Calculated properties

## scheelite-type O4SrW
HSEsol results
remark: the highest polar mode's
TO phonon at Γ: 827 cm⁻¹

## B3 AlP
OFR2 results
TO phonon at Γ: 435 cm⁻¹
observed: zone-centre TO phonon = 440 cm⁻¹ (zincblende)

## InTe (Fm-3m)
PBEsol results
TO phonon at Γ: 89.7 cm⁻¹

## zinc-blende GaN (F-43m)
r²SCAN+D4 results
TO phonon at Γ: 554 cm⁻¹
observed: zone-centre TO phonon = 555 cm⁻¹ (zincblende, 298 K, Raman)

## diamond (C)
r²SCAN-L results
TO phonon at Γ: 1296 cm⁻¹
LO phonon at Γ: 1296 cm⁻¹
observed: zone-centre TO phonon = 1332 cm⁻¹ (diamond, first-order Raman shift), zone-centre LO phonon = 39.9 THz (diamond, 300 K, TO and LO degenerate at zone centre, Raman spectroscopy)

## CsCl-type CsBr (Pm-3m)
rVV10 results
TO phonon at Γ: 77.3 cm⁻¹
observed: zone-centre TO phonon = 2.25 THz (CsCl type, infrared absorption)

## rhombohedral CrO6Sc3 (R-3)
HSE06+D3 results
remark: the highest polar mode's
TO phonon at Γ: 661 cm⁻¹

## B2 ClCs
vdW-DF-cx results
TO phonon at Γ: 100 cm⁻¹
observed: zone-centre TO phonon = 101 cm⁻¹ (single crystal, 298 K)

## tetragonal AgGaS2
r²SCANh results
remark: the highest polar mode's
TO phonon at Γ: 366 cm⁻¹

## NiWO4 (P2/c)
LDA results
remark: the highest polar mode's
TO phonon at Γ: 812 cm⁻¹

## EuF2 (Fm-3m)
HSE06 results
TO phonon at Γ: 177 cm⁻¹
observed: zone-centre TO phonon = 194 cm⁻¹ (fluorite, 298 K)

## rock-salt BrNa (Fm-3m)
LDA results
TO phonon at Γ: 153 cm⁻¹
observed: zone-centre TO phonon = 134 cm⁻¹ (infrared reflectivity oscillator fit)

## diamond-cubic Ge (Fd-3m)
vdW-DF-cx results
TO phonon at Γ: 286 cm⁻¹
LO phonon at Γ: 286 cm⁻¹
observed: zone-centre TO phonon = 9.12 THz, or 304 cm⁻¹ (diamond), zone-centre LO phonon = 302.6 cm⁻¹

## rock-salt ClK
vdW-DF-cx results
TO phonon at Γ: 139 cm⁻¹
observed: zone-centre TO phonon = 142 cm⁻¹ (infrared reflectivity oscillator fit)

## YbTe (Fm-3m)
revPBE results
TO phonon at Γ: 103 cm⁻¹
observed: zone-centre TO phonon = 98 cm⁻¹ (IR)

## HgCl (I4/mmm)
B3LYP results
remark: the highest polar mode's
TO phonon at Γ: 247 cm⁻¹